Simulation summary

| compound | symmetry | case | theory | remark | result |
|---|---|---|---|---|---|
| VGe2Bi | R3m, #160 | - | rev-vdW-DF2 | - | density of states within about 0.2 eV of the Fermi energy 0.681 states/eV per atom; ⟨v_F⟩ 2.765 10⁵ m/s; spin polarization ratio near the Fermi energy 4.27 %; max. atomic spin moment m_s 1.244 μB |
| Cd2SSe | - | nanosheet | DFT-PBEsol | without LO-TO splitting | ω_max(Γ) 231 cm⁻¹ |